First-principles data

| Compound | Symmetry | Functional | Remark | Magnetic moment [μB/atom] |
|---|---|---|---|---|
| orthorhombic Hf3Cr2Ga6 | Pmmn | r²SCAN | - | 0.00 |
| Y10Sn3Sb3 | P-62m | r2SCAN+rVV10 | the magnetic order is undecided | 0.00 |
| hexagonal Ta5Ge3B | P6_3/mcm | r2SCAN+rVV10 | - | 0.00 |
| triclinic Li5Mn9TiO20 | P-1 | r2SCAN+U | the magnetic order is undecided | 0.17 |
| tetragonal Sc4Mg3Cu | P4/mmm | LDA | - | 0.00 |
| Ba2TaO4 | I4/mmm | r²SCAN | - | 0.00 |
| Ba3V2O3S4 | P63 | r²SCAN | the magnetic order is undecided | 0.17 |
| hexagonal GdNi3AlB | P6/mmm | r²SCAN | - | 1.29 |
| SrYCuS3 | Pnma | HSE06 | - | 0.00 |
| orthorhombic RuW7S16 | Amm2 | rev-vdW-DF2 | - | 0.00 |
| rhombohedral Ba2NF | R-3m | r²SCAN | - | 0.00 |
| orthorhombic BiSc23Al40O96 | C222 | r²SCAN | - | 0.00 |
| L12 NbZn3 | - | PBEsol | - | 0.00 |
| orthorhombic CoHF3 | Pnma | r2SCAN+U | the magnetic order is undecided | 0.00 |
| RbAu2Sb2 | C2/m | r2SCAN+rVV10 | - | 0.00 |
| orthorhombic CdAlSbTe | Pmn2_1 | rev-vdW-DF2 | - | 0.00 |